First-principles data

ordered Hf0.5Zr0.5O2 [Pc], Vac_{O}–Y_{Zr} center, O site, 1 Hf + 2 Zr neighbours at a mean 2.11 Å, net moment 1 μB at charge +2 and 0 μB at charge +1 by HSE06 (remark: the host also self-traps holes; from an extrapolated curve; such barriers missed their lab check, and real ones can be far lower) => Marcus barrier for valence-band hole capture by the +1 charge state 0.13 eV
zinc-blende gallium(III) phosphide [F-43m], Ir_{Ga} center, net spin moment: 1 μB for charge +1, 0 μB for charge 0 by DD-r²SCAN (remark: the spin is unsure; a lower electronic state was found; other motions may carry the capture; such barriers missed their lab check, and real ones can be far lower) => Marcus-theory energy barrier to electron capture, initial charge +1 1.98 eV
β-trisilicon tetranitride [P6_3/m], Vac_{N}–O_{N} center, N sites with 3 Si ligands, mean bond length 1.73 Å, and 3 Si ligands, mean bond length 1.74 Å, net spin moment 0 μB when the charge is 0 and 1 μB when it is -1, metastable geometry at charge 0 by HISS (remark: such barriers missed their lab check, and real ones can be far lower) => Marcus-theory energy barrier to electron capture, initial charge 0 0.58 eV, Marcus barrier for valence-band hole capture by the -1 charge state 1.40 eV
monoclinic hafnium dioxide, H_{i}–W_{Hf} center, spin-polarized, total moment 1 μB at charge state +2 and 2 μB at charge state +1, not the lowest-energy structure but a metastable one at charge state +1 by r2SCAN (remark: the spin is unsure; the pair isn't bound at some charges; such barriers missed their lab check, and real ones can be far lower) => Marcus-theory energy barrier to electron capture, initial charge +2 0.32 eV
baddeleyite (zirconium oxide), N_{i} center, spin-polarized, total moment 0 μB at charge state +5 and 1 μB at charge state +4, not the lowest-energy structure but a metastable one at charge state +5 by DD-r²SCAN (remark: a lower electronic state was found; one charge is never the lowest (negative U); an unsure charge correction; other motions may carry the capture; such barriers missed their lab check, and real ones can be far lower) => Marcus-theory energy barrier to electron capture, initial charge +5 2.15 eV
cubic Y2O3 [Ia-3], Fe on Y's site, on the Y site with 6 O neighbours at a mean 2.28 Å, net spin 3 μB at charge +2 and 4 μB at charge +1 by r2SCAN (remark: a lower electronic state was found; the carrier changes its orbital on the way; the host also self-traps holes; from an extrapolated curve; such barriers missed their lab check, and real ones can be far lower) => Marcus barrier for valence-band hole capture by the +1 charge state 0.09 eV
β-gallia [C2/m], H_{i}–C_{O} center, 3-coordinate O site, mean O–Ga bond length 1.91 Å, spin-only moments 1 μB (charge 0) and 0 μB (charge -1) by DD-r²SCAN (remark: one charge is never the lowest (negative U); the host also self-traps holes; such barriers missed their lab check, and real ones can be far lower) => Marcus barrier for valence-band hole capture by the -1 charge state 0.87 eV
4H-carborundum, Mg_{Si}–B_{Si} center, kk configuration on Si sites, total magnetic moment 3 μ_B for q = 0 and 2 μ_B for q = -1, metastable configuration for q = -1 by r2SCAN (remark: the spin is unsure; such barriers missed their lab check, and real ones can be far lower) => Marcus barrier for valence-band hole capture by the -1 charge state 0.05 eV
hexagonal lanthanum(III) oxide, C_{La} center, spin-polarized, total moment 1 μB at charge state -2 and 2 μB at charge state -3, not the lowest-energy structure but a metastable one at charge state -2 by HSE06 (remark: one charge is never the lowest (negative U); the same atoms are lower as another defect; other motions may carry the capture; the carrier changes its orbital on the way; one vibration describes it poorly; such barriers missed their lab check, and real ones can be far lower) => Marcus-theory energy barrier to electron capture, initial charge -2 0.05 eV
wurtzite gallium(III) nitride, Vac_{Ga}–Ge_{Ga} center, net spin moment: 3 μB for charge +1, 2 μB for charge 0 by r2SCAN (remark: the spin is unsure; the carrier moves to other atoms on the way, and a lower barrier may exist; such barriers missed their lab check, and real ones can be far lower) => Marcus-theory energy barrier to electron capture, initial charge +1 1.87 eV
hafnium orthosilicate [I4_1/amd], Zn_{Hf} center, spin-polarized, total moment 0 μB at charge state 0 and 1 μB at charge state -1, not the lowest-energy structure but a metastable one at charge state -1 by HISS (remark: a lower electronic state was found; one charge is never the lowest (negative U); one vibration describes it poorly; such barriers missed their lab check, and real ones can be far lower) => Marcus-theory energy barrier to electron capture, initial charge 0 0.20 eV, Eb,p (classical, CC diagram, q = -1 before capture) 0.60 eV, Marcus barrier for valence-band hole capture by the -1 charge state 0.31 eV
cubic indium sesquioxide, Vac_{In}–Ga_{In} center, 6-fold O-coordinated In site (mean distance 2.19 Å) and 6-fold O-coordinated In site (mean distance 2.19 Å), total magnetic moment 2 μB for q = +1 and 1 μB for q = 0 by HISS (remark: the same atoms are lower as another defect; the host also self-traps holes; such barriers missed their lab check, and real ones can be far lower) => Marcus barrier for valence-band hole capture by the 0 charge state 0.00 eV
alpha-quartz SiO2 [P3221], Zr on Si's site next to Zr on Si's site, net spin 1 μB at charge +1 and 0 μB at charge 0 by HISS (remark: it has rearranged away from the named sites; the pair isn't bound at some charges; one vibration describes it poorly; from an extrapolated curve; such barriers missed their lab check, and real ones can be far lower) => Marcus barrier for valence-band hole capture by the 0 charge state 0.07 eV
diamond-cubic germanium, N_{Ge}–C_{Ge} center, net spin moment: 1 μB for charge -2, 0 μB for charge -3 by DD-r²SCAN (remark: it has rearranged away from the named sites; one charge is never the lowest (negative U); other motions may carry the capture; depends on the cell's size; such barriers missed their lab check, and real ones can be far lower) => Marcus barrier for valence-band hole capture by the -3 charge state 0.70 eV
zinc-blende gallium(III) arsenide [F-43m], H_{i}–Vac_{As} center, net spin moment: 1 μB for charge -1, 0 μB for charge -2 by HISS (remark: one charge is never the lowest (negative U); the same atoms are lower as another defect; one vibration describes it poorly; from an extrapolated curve; such barriers missed their lab check, and real ones can be far lower) => Marcus-theory energy barrier to electron capture, initial charge -1 0.02 eV, Marcus barrier for valence-band hole capture by the -2 charge state 0.08 eV
diamond cubic elemental silicon [Fd-3m], N_{i}–Sn_{Si} center, net spin moment: 0 μB for charge +1, 1 μB for charge 0 by r2SCAN (remark: such barriers missed their lab check, and real ones can be far lower) => Marcus-theory energy barrier to electron capture, initial charge +1 0.28 eV, Eb,p (classical, CC diagram, q = 0 before capture) 0.23 eV, Marcus barrier for valence-band hole capture by the 0 charge state 0.20 eV